First-principles data

With PBEsol, we obtain for SrIrO3 (space group Imma) a density of states within about 0.2 eV of the Fermi level of 0.717 states/eV per atom. Calculations on FeNiP (space group P-62m) with LDA yield a density of states within about 0.2 eV of the Fermi level of 0.711 states/eV per atom, a spin polarisation near the Fermi level of -67.30 % and a largest spin moment on one atom of 1.332 μB. With mBEEF, we obtain for Ti3MoAl2 (space group P4/mmm) a density of states within about 0.2 eV of the Fermi level of 0.566 states/eV per atom. Calculations on Zr2AgZn (space group P4/mmm) with r2SCAN yield a density of states within about 0.2 eV of the Fermi level of 0.913 states/eV per atom and a mean Fermi velocity of 3.548 10⁵ m/s.